First-principles data

At the PET-OMat-S (machine-learned potential) level, Cu₂SeTe₂Ti in Cmc2₁, No. 36 (-1.5% uniaxial strain parallel to [010]) shows a mean atomic volume of 21.2 Å^3/atom.
At the r²SCAN level, MgRhSc₂ in P4/mmm, No. 123 shows an enthalpy of formation of -0.57 eV atom⁻¹.
According to PET-OMAD-S (machine-learned potential), CuSnSr in P6₃/mmc, No. 194 has a mean atomic volume of 26.3 Å^3/atom.
According to HSE06, Ag₂Br₂HgI₂ in P1, No. 1 has a calculated Eg (direct) of 2.361 eV, a G_Hill of 4.78 GPa, an E_Hill of 12.51 GPa, a Hill-averaged Poisson ratio of 0.308, a polycrystalline longitudinal elastic wave velocity vl of 1.794 km/s and a polycrystalline transverse sound velocity of 0.944 km/s.